Calculated properties

At the r²SCAN level, monoclinic YAgSe2 (C2/m, No. 12) shows a shortest distance from Y to its first shell of neighbours of 2.865 Å and a longest distance from Y to its first shell of neighbours of 2.889 Å.